DFT results

According to PBEsol, CN7Si6 (space group P-3) (long dopant–dopant distance) (remark: doubtful: the moment doesn't fit the electron count, so bands are partly filled on this k-mesh) has a net spin moment of the cell of 1.386 μB and a largest spin moment on one atom of 0.245 μB.

At the PBEsol level, Fe on the Zn site (next to 2 S and 2 Se) in Mg3S2Se4Zn3 (space group P-4m2) (8.33% Fe substitution) shows a net spin moment of the cell of 3.999 μB and a largest spin moment on one atom of 3.232 μB.

According to PBEsol, Ti on the Al site (site 1 of 2) in Al2GaInSe6 (space group P1) (25% Ti substitution) has a net spin moment of the cell of 1 μB and a largest spin moment on one atom of 0.626 μB.

According to PBEsol, O on the F site in CaF2 (space group Fm-3m) (1-in-16 replacement) has a net spin moment of the cell of 1 μB.

At the LDA level, a neutral Ga vacancy in GaInN2 (space group R3m) (simulation box of 28 atoms) (remark: doubtful: the moment doesn't fit the electron count, so bands are partly filled on this k-mesh) shows a net spin moment of the cell of 2.873 μB and a largest spin moment on one atom of 0.435 μB.

At the PBE level, a neutral In vacancy (site 3 of 3) in AlInN2 (space group P3m1) (simulation box of 36 atoms) shows a net spin moment of the cell of 2.904 μB.

According to PBE, S on the Cl site (site 1 of 3) in BrCl5K6 (space group C2/m) (20% S substitution) has a net spin moment of the cell of 1 μB and a largest spin moment on one atom of 0.801 μB.

According to r2SCAN, a neutral Al-on-P antisite defect (site 5 of 6) in Al5GaP6 (space group P3m1) (simulation box of 36 atoms) (remark: doubtful) has a net spin moment of the cell of 0.250 μB and a largest spin moment on one atom of 0.023 μB.

At the r2SCAN+D3(BJ)-ATM level, a neutral Sn vacancy (site 5 of 11) in Os3Sn15O14 (space group Cm) (32-atom cell) shows a net spin moment of the cell of 2 μB and a largest spin moment on one atom of 0.322 μB.

According to PBEsol+U, vanadium on the Hf site in tetragonal perovskite HfO3Sr (1-in-8 replacement) has a net spin moment of the cell of 1.001 μB and a largest spin moment on one atom of 1.075 μB.

At the RPBE level, Ti on the Sc site in thortveitite (O7Sc2Si2) (1-in-10 replacement) shows a net spin moment of the cell of 1 μB and a largest spin moment on one atom of 0.883 μB.

According to WC, a neutral N vacancy (next to 1 In, 4 Sc and 1 Y) in InN4Sc2Y (space group I4/mmm) (simulation box of 32 atoms) (remark: doubtful) has a net spin moment of the cell of 0.395 μB and a largest spin moment on one atom of 0.075 μB.

According to PBE, Ga on the Zn site (site 1 of 2) in MgS3Zn2 (space group R3m) (1-in-8 replacement) (remark: doubtful: the moment doesn't fit the electron count, so bands are partly filled on this k-mesh) has a net spin moment of the cell of 0.629 μB and a largest spin moment on one atom of 0.272 μB.

According to LDA, a neutral N vacancy (site 1 of 2) in β-Si3N4 (space group P63/m) (28-atom cell) (remark: doubtful) has a net spin moment of the cell of 0.167 μB and a largest spin moment on one atom of 0.011 μB.

According to PBEsol, a neutral Mg vacancy (site 5 of 5) in Mg5O6Zn (space group Cm) (simulation box of 36 atoms) has a net spin moment of the cell of 2 μB and a largest spin moment on one atom of 0.178 μB.

At the rVV10 level, a neutral Cl vacancy in Cl2Co (space group C2/m) (simulation box of 36 atoms) (remark: doubtful) shows a net spin moment of the cell of 0.136 μB and a largest spin moment on one atom of 2.455 μB.